Computed values

DFT-r2SCAN gives the Y-Sr pair (Y_Hf–Sr_Hf) in ferroelectric orthorhombic HfO2 (lowest-energy configuration for each charge state) (remark: the pair may not be bound; not checked against measurements) a V_rel (q = -3, EF = VBM) of 23.9 Å³, a relaxation volume at charge -3, Fermi level at the bottom of the conduction band of 18.5 Å³, a ∂E^f/∂ε_biax, (001) plane, tensile ε > 0, q = -3, EF = VBM of -417 meV/% and a rate of change of formation energy with axial tensile strain, stress applied along [100] only, charge -3, electron chemical potential at the valence band maximum of -61 meV/%.

DFT-r2SCAN gives Cl on C's site next to Ti on Si's site in 4H-SiC [P63mc] (in its lowest form at each charge) (remark: the spin is unsure; not checked against measurements) a V_rel (q = +1, EF = VBM) of 16.8 Å³, a relaxation volume at charge +1, Fermi level at the bottom of the conduction band of 17.1 Å³, a ∂E^f/∂ε_biax, (001) plane, tensile ε > 0, q = +1, EF = VBM of -596 meV/%, a strain derivative of the defect formation energy for uniaxial stress along [100] (tensile strain positive), charge state +1, EF at the VBM, minimum over defect orientations of -249 meV/% and an upper limit over orientations of the formation energy vs. tensile strain slope, uniaxial stress along [100], charge +1, Fermi energy at the valence band edge of -218 meV/%.

DFT-r2SCAN gives the N-Mg pair (N_O–Mg_Al) in α-Al2O3 [R-3c] (lowest-energy configuration for each charge state) (remark: not checked against measurements) a relaxation volume in charge state 0 of 7.0 Å³.

DFT-r2SCAN predicts that the Zr-C pair (Zr_Si–C_O) in low quartz (SiO2) (lowest-energy configuration for each charge state) (remark: depends on the cell's size; not checked against measurements) has a V_rel (q = +2, EF = VBM) of 9.0 Å³, a relaxation volume at charge +2, Fermi level at the bottom of the conduction band of 38.8 Å³, a ∂E^f/∂ε_biax, (001) plane, tensile ε > 0, q = +2, EF = VBM of -78 meV/%, a strain derivative of the defect formation energy for uniaxial stress along [100] (tensile strain positive), charge state +2, EF at the VBM, minimum over defect orientations of -163 meV/% and an upper limit over orientations of the formation energy vs. tensile strain slope, uniaxial stress along [100], charge +2, Fermi energy at the valence band edge of 59 meV/%.

DFT-r2SCAN gives the Sn-Li pair (Sn_Ga–Li_Ga) in alpha-GaN (lowest-energy configuration for each charge state) (remark: the spin is unsure; not checked against measurements) a V_rel (q = +1, EF = VBM) of 7.6 Å³, a relaxation volume at charge +1, Fermi level at the bottom of the conduction band of 13.3 Å³, a ∂E^f/∂ε_biax, (001) plane, tensile ε > 0, q = +1, EF = VBM of -155 meV/%, a strain derivative of the defect formation energy for uniaxial stress along [100] (tensile strain positive), charge state +1, EF at the VBM, minimum over defect orientations of -55 meV/% and an upper limit over orientations of the formation energy vs. tensile strain slope, uniaxial stress along [100], charge +1, Fermi energy at the valence band edge of -47 meV/%.